Relaxed structures from a DFT study of As on Si's site at the Si core of the Lomer edge dislocation in SiC (F-43m)

They can include metastable forms and reference structures, such as a clean host or a free molecule. Learned potentials proposed many of the starting structures, and made any amorphous part.

The defect in the dipole's cell (AsC280Si279, charge -1), relaxed in r2SCAN:
560
Lattice="15.3561 -15.482 -1.5404 15.3562 15.482 1.5401 0 0 12.3218" pbc="T T T"
Si 15.315 -13.819 0
C 13.917 -12.652 0
C 16.971 -12.724 0.001
Si 15.752 -9.397 0.001
Si 18.832 -9.441 0.002
Si 12.741 -9.321 0
Si 9.73 -9.211 0
C 20.433 -8.353 0.001
C 14.278 -8.266 0.001
C 17.316 -8.306 0.001
C 8.187 -8.197 0.001
C 11.271 -8.209 0
Si 6.648 -5.167 0.002
Si 9.733 -5.168 0.003
Si 12.744 -5.074 0.001
Si 15.741 -4.991 0.002
Si 18.826 -4.952 0.002
Si 21.966 -4.885 0.001
Si 25.116 -4.884 0
C 8.19 -4.182 0.006
C 5.182 -4.057 0
C 11.199 -4.061 0.002
C 14.17 -3.909 0.002
C 17.22 -3.862 0.001
C 20.342 -3.793 0.001
C 26.746 -3.79 -0.001
C 23.542 -3.694 0
Si 7.049 -1.024 0.024
Si 9.347 -1.032 0.01
Si 4.176 -0.672 0.004
Si 12.211 -0.676 0.003
Si 1.123 -0.582 0.001
Si 15.257 -0.585 0.001
Si 18.357 -0.521 0.001
Si 28.73 -0.517 0
Si 21.549 -0.372 0.001
Si 25.533 -0.369 0
C 15.068 -14.905 1.541
Si 14.076 -11.564 1.541
Si 17.126 -11.629 1.541
C 18.761 -10.561 1.542
C 15.666 -10.49 1.541
C 12.678 -10.376 1.54
Si 8.188 -7.187 1.541
Si 11.277 -7.19 1.541
Si 14.293 -7.196 1.541
Si 17.33 -7.191 1.542
Si 20.437 -7.199 1.541
Si 23.542 -7.203 1.54
C 6.641 -6.178 1.541
C 9.736 -6.18 1.542
C 12.779 -6.12 1.541
C 15.791 -6.084 1.542
C 18.87 -6.077 1.542
C 21.989 -6.037 1.541
Si 8.193 -3.176 1.544
Si 5.249 -3.015 1.543
Si 11.134 -3.016 1.542
Si 14.05 -2.821 1.542
Si 17.102 -2.758 1.542
Si 20.256 -2.666 1.542
Si 26.827 -2.667 1.54
Si 23.538 -2.537 1.541
C 6.774 -2.052 1.542
C 9.608 -2.051 1.54
C 3.931 -1.757 1.54
C 12.452 -1.76 1.54
C 15.472 -1.672 1.541
C 18.566 -1.614 1.541
C 28.527 -1.611 1.54
C 21.775 -1.482 1.541
C 25.314 -1.48 1.54
Si 6.242 1.445 1.545
Si 10.146 1.439 1.542
Si 3.05 1.601 1.542
Si 13.329 1.599 1.54
Si 16.415 1.661 1.541
Si 19.433 1.756 1.541
Si 27.65 1.758 1.54
Si 22.251 2.082 1.541
Si 24.831 2.083 1.54
C 8.184 2.412 1.54
C 4.782 2.656 1.542
C 11.595 2.658 1.537
C 14.762 2.76 1.539
C 17.813 2.831 1.54
C 20.699 3.046 1.541
C 26.386 3.047 1.54
C 23.542 3.32 1.541
Si 6.623 5.948 1.542
Si 9.75 5.946 1.54
Si 12.898 6.039 1.539
Si 15.978 6.084 1.539
Si 18.989 6.159 1.541
Si 22 6.271 1.541
C 8.187 7.111 1.54
C 11.296 7.13 1.539
C 14.414 7.179 1.539
C 17.453 7.218 1.54
C 20.459 7.274 1.541
Si 18.993 10.409 1.541
Si 12.904 10.532 1.539
Si 15.994 10.492 1.54
C 14.515 11.623 1.54
C 17.567 11.577 1.54
Si 15.315 -13.819 3.08
C 13.917 -12.652 3.081
C 16.971 -12.724 3.081
Si 15.752 -9.397 3.081
Si 18.832 -9.441 3.081
Si 12.741 -9.321 3.081
Si 9.729 -9.211 3.081
C 20.433 -8.353 3.081
C 14.278 -8.266 3.081
C 17.316 -8.306 3.082
C 8.187 -8.197 3.081
C 11.271 -8.21 3.081
Si 6.649 -5.164 3.081
Si 9.731 -5.164 3.08
Si 12.743 -5.072 3.081
Si 15.74 -4.99 3.082
Si 18.826 -4.952 3.082
Si 21.966 -4.885 3.081
Si 25.116 -4.883 3.08
C 8.19 -4.179 3.08
C 5.179 -4.059 3.081
C 11.2 -4.06 3.08
C 14.169 -3.908 3.081
C 17.22 -3.862 3.082
C 20.342 -3.793 3.082
C 26.746 -3.79 3.08
C 23.542 -3.694 3.081
Si 7.044 -1.033 3.08
Si 9.344 -1.035 3.08
Si 4.178 -0.672 3.081
Si 12.208 -0.675 3.08
Si 1.124 -0.581 3.08
Si 15.257 -0.584 3.081
Si 18.357 -0.521 3.082
Si 28.731 -0.517 3.08
Si 21.549 -0.372 3.082
Si 25.534 -0.369 3.081
C 5.9 0.378 3.081
C 10.483 0.377 3.079
C 2.8 0.516 3.081
C 13.581 0.516 3.079
C 16.666 0.577 3.08
C 19.76 0.673 3.081
C 27.328 0.675 3.081
C 22.723 1.067 3.081
C 24.362 1.067 3.081
Si 8.188 3.588 3.08
Si 4.911 3.768 3.082
Si 11.466 3.766 3.078
Si 14.605 3.851 3.079
Si 17.652 3.915 3.08
Si 20.605 4.095 3.081
Si 26.479 4.097 3.08
Si 23.542 4.284 3.081
C 6.596 4.784 3.081
C 9.777 4.783 3.079
C 12.968 4.923 3.078
C 16.064 4.995 3.079
C 19.051 5.107 3.081
C 22.011 5.268 3.081
C 25.073 5.268 3.081
Si 11.292 8.281 3.079
Si 14.401 8.29 3.079
Si 17.44 8.285 3.08
Si 20.456 8.292 3.081
C 9.742 9.446 3.08
C 12.862 9.408 3.079
C 15.942 9.401 3.08
C 18.954 9.365 3.08
Si 14.631 12.724 3.08
Si 17.688 12.662 3.081
C 16.267 13.813 3.08
C 15.067 -14.905 4.621
Si 14.076 -11.564 4.621
Si 17.126 -11.629 4.621
C 18.761 -10.561 4.622
C 15.665 -10.489 4.622
C 12.677 -10.375 4.621
Si 8.188 -7.187 4.62
Si 11.277 -7.19 4.62
Si 14.293 -7.196 4.621
Si 17.33 -7.191 4.622
Si 20.437 -7.199 4.622
Si 23.542 -7.203 4.62
C 6.641 -6.178 4.62
C 9.736 -6.179 4.619
C 12.779 -6.12 4.621
C 15.791 -6.084 4.622
C 18.87 -6.077 4.622
C 21.989 -6.037 4.621
Si 8.193 -3.176 4.616
Si 5.249 -3.015 4.619
Si 11.134 -3.016 4.618
Si 14.05 -2.821 4.621
Si 17.102 -2.757 4.622
Si 20.256 -2.666 4.622
Si 26.827 -2.667 4.62
Si 23.538 -2.537 4.621
C 6.774 -2.052 4.618
C 9.608 -2.051 4.62
C 3.931 -1.757 4.621
C 12.452 -1.76 4.62
C 15.472 -1.672 4.621
C 18.566 -1.614 4.622
C 28.527 -1.611 4.62
C 21.775 -1.482 4.622
C 25.314 -1.48 4.621
Si 6.242 1.445 4.616
Si 10.145 1.439 4.617
Si 3.05 1.601 4.62
Si 13.329 1.599 4.619
Si 16.415 1.661 4.621
Si 19.433 1.756 4.621
Si 27.65 1.757 4.621
Si 22.251 2.082 4.622
Si 24.831 2.083 4.621
C 8.184 2.412 4.619
C 4.782 2.656 4.622
C 11.595 2.658 4.618
C 14.762 2.76 4.619
C 17.813 2.831 4.62
C 20.699 3.046 4.622
C 26.386 3.047 4.621
C 23.542 3.32 4.621
Si 6.623 5.948 4.62
Si 9.75 5.946 4.619
Si 12.898 6.039 4.619
Si 15.978 6.084 4.62
Si 18.989 6.159 4.621
Si 22 6.271 4.621
C 8.187 7.111 4.62
C 11.296 7.13 4.62
C 14.414 7.179 4.619
C 17.453 7.219 4.621
C 20.459 7.274 4.621
Si 18.994 10.41 4.621
Si 12.905 10.532 4.62
Si 15.995 10.493 4.62
C 14.515 11.623 4.62
C 17.567 11.577 4.62
Si 7.049 -1.025 6.136
Si 9.347 -1.032 6.15
Si 15.314 -13.819 6.16
C 13.917 -12.651 6.161
C 16.97 -12.723 6.161
Si 15.752 -9.397 6.162
Si 18.832 -9.441 6.162
Si 12.741 -9.321 6.161
Si 9.729 -9.211 6.161
C 20.433 -8.353 6.162
C 14.278 -8.266 6.161
C 17.316 -8.306 6.162
C 8.187 -8.197 6.161
C 11.271 -8.209 6.161
Si 6.648 -5.167 6.159
Si 9.733 -5.168 6.158
Si 12.744 -5.074 6.16
Si 15.741 -4.991 6.162
Si 18.826 -4.952 6.162
Si 21.966 -4.885 6.162
Si 25.116 -4.884 6.161
C 8.19 -4.182 6.155
C 5.182 -4.057 6.161
C 11.199 -4.061 6.159
C 14.169 -3.909 6.161
C 17.22 -3.862 6.162
C 20.342 -3.793 6.162
C 26.746 -3.79 6.16
C 23.542 -3.694 6.161
Si 4.176 -0.672 6.158
Si 12.21 -0.676 6.158
Si 1.123 -0.582 6.16
Si 15.257 -0.585 6.161
Si 18.357 -0.521 6.162
Si 28.73 -0.517 6.16
Si 21.549 -0.372 6.162
Si 25.533 -0.369 6.161
C 5.901 0.379 6.163
C 10.483 0.378 6.159
C 2.8 0.516 6.162
C 13.581 0.517 6.159
C 16.666 0.577 6.161
C 19.76 0.673 6.161
C 27.327 0.675 6.161
C 22.723 1.067 6.162
C 24.362 1.067 6.161
Si 8.186 3.59 6.156
Si 4.909 3.77 6.159
Si 11.465 3.767 6.157
Si 14.604 3.852 6.159
Si 17.652 3.915 6.16
Si 20.605 4.095 6.162
Si 26.478 4.097 6.161
Si 23.541 4.284 6.161
C 6.595 4.785 6.161
C 9.775 4.783 6.159
C 12.968 4.923 6.159
C 16.064 4.994 6.16
C 19.051 5.107 6.161
C 22.011 5.268 6.161
C 25.073 5.267 6.161
Si 11.291 8.281 6.16
Si 14.401 8.29 6.16
Si 17.44 8.285 6.161
Si 20.456 8.292 6.161
C 9.742 9.446 6.16
C 12.862 9.408 6.16
C 15.942 9.401 6.16
C 18.954 9.365 6.161
Si 14.631 12.724 6.16
Si 17.687 12.662 6.16
C 16.267 13.813 6.16
C 15.065 -14.904 7.701
Si 14.076 -11.564 7.702
Si 17.126 -11.628 7.702
C 18.761 -10.56 7.703
C 15.665 -10.489 7.702
C 12.677 -10.375 7.701
Si 8.188 -7.188 7.701
Si 11.277 -7.19 7.701
Si 14.293 -7.196 7.702
Si 17.33 -7.191 7.703
Si 20.437 -7.199 7.702
Si 23.542 -7.203 7.701
C 6.641 -6.177 7.701
C 9.735 -6.179 7.7
C 12.779 -6.12 7.701
C 15.791 -6.084 7.702
C 18.87 -6.077 7.703
C 21.989 -6.037 7.702
Si 8.204 -3.2 7.693
Si 5.236 -3.025 7.701
Si 11.14 -3.024 7.697
Si 14.054 -2.824 7.701
Si 17.103 -2.758 7.703
Si 20.256 -2.666 7.703
Si 26.827 -2.667 7.7
Si 23.538 -2.537 7.702
C 6.78 -2.067 7.677
C 9.603 -2.053 7.697
C 3.932 -1.757 7.701
C 12.452 -1.762 7.699
C 15.472 -1.672 7.701
C 18.566 -1.614 7.702
C 28.526 -1.611 7.701
C 21.775 -1.482 7.702
C 25.314 -1.48 7.701
Si 10.142 1.442 7.691
Si 6.244 1.465 7.68
Si 3.046 1.601 7.699
Si 13.328 1.6 7.697
Si 16.414 1.661 7.701
Si 19.433 1.756 7.702
Si 27.649 1.758 7.701
Si 22.251 2.081 7.702
Si 24.831 2.083 7.701
C 8.179 2.413 7.699
C 4.779 2.657 7.704
C 11.592 2.657 7.698
C 14.76 2.76 7.7
C 17.812 2.831 7.7
C 20.699 3.046 7.702
C 26.386 3.047 7.701
C 23.542 3.32 7.702
Si 6.622 5.948 7.701
Si 9.749 5.946 7.7
Si 12.897 6.039 7.699
Si 15.978 6.084 7.7
Si 18.989 6.159 7.701
Si 22 6.271 7.701
C 8.187 7.111 7.701
C 11.296 7.13 7.7
C 14.414 7.179 7.7
C 17.453 7.218 7.701
C 20.459 7.274 7.701
Si 18.993 10.409 7.701
Si 12.904 10.531 7.7
Si 15.994 10.492 7.7
C 14.514 11.623 7.701
C 17.567 11.576 7.701
Si 15.314 -13.819 9.242
C 13.917 -12.651 9.242
C 16.97 -12.723 9.242
Si 15.752 -9.397 9.242
Si 18.832 -9.441 9.243
Si 12.741 -9.321 9.242
Si 9.729 -9.211 9.242
C 20.433 -8.353 9.242
C 14.278 -8.266 9.242
C 17.316 -8.306 9.243
C 8.187 -8.197 9.242
C 11.271 -8.209 9.241
Si 6.648 -5.17 9.242
Si 9.734 -5.17 9.241
Si 12.744 -5.074 9.242
Si 15.741 -4.991 9.243
Si 18.826 -4.952 9.243
Si 21.966 -4.885 9.242
Si 25.116 -4.884 9.241
C 8.189 -4.181 9.241
C 5.181 -4.058 9.242
C 11.199 -4.06 9.241
C 14.17 -3.909 9.242
C 17.22 -3.862 9.243
C 20.342 -3.793 9.243
C 26.745 -3.79 9.241
C 23.542 -3.694 9.242
Si 9.444 -1.08 9.241
As 7.099 -1.01 9.241
Si 4.148 -0.682 9.242
Si 12.23 -0.687 9.241
Si 1.117 -0.583 9.241
Si 15.261 -0.587 9.242
Si 18.358 -0.521 9.243
Si 28.729 -0.517 9.241
Si 21.549 -0.372 9.242
Si 25.533 -0.369 9.241
C 5.873 0.404 9.242
C 10.467 0.386 9.239
C 2.794 0.521 9.242
C 13.581 0.52 9.24
C 16.666 0.577 9.241
C 19.76 0.673 9.242
C 27.327 0.675 9.242
C 22.723 1.067 9.242
C 24.361 1.067 9.242
Si 8.184 3.591 9.241
Si 4.91 3.772 9.243
Si 11.464 3.766 9.239
Si 14.603 3.851 9.24
Si 17.652 3.915 9.241
Si 20.605 4.095 9.242
Si 26.478 4.098 9.241
Si 23.541 4.284 9.242
C 6.595 4.785 9.242
C 9.774 4.782 9.24
C 12.967 4.923 9.239
C 16.063 4.994 9.24
C 19.051 5.107 9.242
C 22.011 5.268 9.242
C 25.073 5.268 9.241
Si 11.291 8.281 9.24
Si 14.4 8.289 9.24
Si 17.44 8.284 9.241
Si 20.456 8.291 9.241
C 9.741 9.446 9.241
C 12.861 9.408 9.24
C 15.942 9.4 9.241
C 18.954 9.364 9.241
Si 14.63 12.723 9.24
Si 17.683 12.658 9.24
C 16.266 13.813 9.241
C 15.067 -14.905 10.782
Si 14.076 -11.564 10.782
Si 17.126 -11.629 10.783
C 18.761 -10.561 10.783
C 15.665 -10.489 10.783
C 12.677 -10.375 10.782
Si 8.188 -7.188 10.782
Si 11.277 -7.19 10.782
Si 14.293 -7.196 10.782
Si 17.33 -7.191 10.783
Si 20.437 -7.199 10.783
Si 23.542 -7.203 10.782
C 6.641 -6.178 10.782
C 9.735 -6.179 10.782
C 12.779 -6.12 10.782
C 15.791 -6.084 10.783
C 18.87 -6.077 10.783
C 21.989 -6.037 10.782
Si 8.204 -3.2 10.79
Si 5.236 -3.025 10.782
Si 11.14 -3.024 10.785
Si 14.054 -2.825 10.784
Si 17.103 -2.758 10.783
Si 20.257 -2.666 10.783
Si 26.827 -2.667 10.781
Si 23.538 -2.537 10.782
C 6.78 -2.067 10.805
C 9.603 -2.053 10.785
C 3.932 -1.757 10.781
C 12.452 -1.762 10.784
C 15.472 -1.672 10.782
C 18.566 -1.614 10.783
C 28.527 -1.611 10.781
C 21.775 -1.482 10.783
C 25.314 -1.48 10.782
Si 10.142 1.442 10.789
Si 6.245 1.465 10.804
Si 3.046 1.601 10.785
Si 13.328 1.6 10.783
Si 16.414 1.661 10.782
Si 19.433 1.756 10.782
Si 27.649 1.758 10.782
Si 22.251 2.082 10.783
Si 24.831 2.083 10.782
C 8.179 2.412 10.782
C 4.78 2.658 10.782
C 11.592 2.657 10.778
C 14.76 2.76 10.78
C 17.812 2.831 10.781
C 20.699 3.047 10.783
C 26.386 3.047 10.781
C 23.542 3.32 10.782
Si 6.623 5.949 10.783
Si 9.749 5.946 10.781
Si 12.897 6.039 10.78
Si 15.978 6.084 10.781
Si 18.989 6.159 10.782
Si 22 6.271 10.782
C 8.187 7.111 10.781
C 11.296 7.13 10.78
C 14.414 7.179 10.78
C 17.453 7.218 10.781
C 20.459 7.274 10.782
Si 18.991 10.407 10.782
Si 12.904 10.531 10.781
Si 15.993 10.491 10.781
C 14.514 11.623 10.781
C 17.566 11.576 10.781
C 5.901 0.379 12.322
C 10.484 0.377 12.321
C 2.8 0.516 12.323
C 13.581 0.517 12.32
C 16.666 0.577 12.322
C 19.76 0.673 12.322
C 27.327 0.675 12.322
C 22.723 1.067 12.323
C 24.362 1.068 12.322
Si 8.186 3.59 12.326
Si 4.91 3.77 12.326
Si 11.465 3.766 12.321
Si 14.604 3.852 12.321
Si 17.652 3.915 12.322
Si 20.605 4.095 12.323
Si 26.479 4.098 12.322
Si 23.541 4.284 12.322
C 6.595 4.785 12.323
C 9.775 4.783 12.32
C 12.968 4.923 12.319
C 16.064 4.994 12.321
C 19.051 5.107 12.322
C 22.011 5.268 12.322
C 25.073 5.268 12.322
Si 11.291 8.281 12.321
Si 14.4 8.289 12.321
Si 17.44 8.284 12.322
Si 20.456 8.291 12.322
C 9.741 9.446 12.321
C 12.861 9.408 12.321
C 15.942 9.4 12.321
C 18.954 9.364 12.322
Si 14.63 12.723 12.322
Si 17.683 12.658 12.322
C 16.266 13.813 12.322
